Computed values

rev-vdW-DF2 gives the reaction cyclo[C(CH2CH3)CH(O)CHCHCHCH]* → PhEt* + O* on Ru(10-11) (PhEt: ethylbenzene) (remark: this method missed its lab check) an activation energy from the adsorbed reactant of 0.45 eV.

RPBE//rev-vdW-DF2 gives IrCl(CO)2(a) → Ir(CO)2(a) + Cl(a) on the Ir(111) facet an activation energy from the adsorbed reactant of 0.24 eV.

rev-vdW-DF2 predicts that the elementary step AlH(acac)* → AlH* + acac* over the Mo(110) slab (acac: acetylacetonate) (remark: this method missed its lab check; DFT didn't follow the whole path) has an activation energy from the adsorbed reactant of 0.76 eV.

optB88-vdW//rev-vdW-DF2 predicts that dissociation of adsorbed CH3NCCH2 into adsorbed CH2CNCH2 and an adsorbed H atom on Si-terminated IrSi(011) (axes b < a < c) (remark: the same calculation in rev-vdW-DF2 missed its lab check) has an activation energy from the adsorbed reactant of 1.38 eV and an apparent activation energy relative to the gas-phase reactant of -1.12 eV.

RPBE//rev-vdW-DF2 predicts that the reaction Mo(N(CH3)2)3(NH)* → Mo(HN(CH3)2)(N(CH3)2)2N* on Mo/N-terminated β-Mo2N(001) has an activation energy from the adsorbed reactant of 1.33 eV.

r²SCAN+rVV10//rev-vdW-DF2 gives the reaction cyclo[CH(Si)CHCHCHCH]* → (Cp)* + Si* on Si/Ti-terminated C54-TiSi2(131) (axes a < b < c) (remark: the same calculation in rev-vdW-DF2 missed its lab check; the saddle is mainly another motion than the bond's breaking) an activation energy from the adsorbed reactant of 0.14 eV.

optB88-vdW//rev-vdW-DF2 predicts that Ni(PF3)4* dissociation to Ni(PF3)3* + PF3* on NiSi2(111)-Si (remark: the same calculation in rev-vdW-DF2 missed its lab check; only an estimate, as no saddle converged) has an activation energy from the adsorbed reactant of 1.22 eV and an apparent activation energy relative to the gas-phase reactant of 0.53 eV.

rev-vdW-DF2 gives the CH3CH* fragmentation step giving CH3* + CH* on a θ-CuAl2(001) slab terminated by Al (remark: this method missed its lab check) an activation energy from the adsorbed reactant of 1.62 eV.

rev-vdW-DF2 gives the reaction Rh(CH2CHCH2)3* → Rh(CH2CHCH2)2* + CH2CHCH2* on Rh(111) precovered with 12.7 H per nm² (1.57 nm² cell) (remark: this method missed its lab check on clean surfaces' barriers; DFT didn't follow the whole path) an activation energy from the adsorbed reactant of 0.24 eV.

r²SCAN+rVV10//rev-vdW-DF2 gives the surface reaction AlH(CH2CHCH2)_ads → AlH_ads + CH2CHCH2_ads at the Al/Ni-terminated (110) surface of NiAl (remark: the same calculation in rev-vdW-DF2 missed its lab check) an activation energy from the adsorbed reactant of 0.66 eV.

optB88-vdW//rev-vdW-DF2 gives the reaction CH* → C* + H* on Si-terminated TaSi2(10-12) (remark: the same calculation in rev-vdW-DF2 missed its lab check; the surface itself rearranges) an activation energy from the adsorbed reactant of 1.49 eV.

RPBE//rev-vdW-DF2 predicts that CHOH(a) → COH(a) + H(a) on CoSi(100)-Co/Si has an activation energy from the adsorbed reactant of 0.77 eV.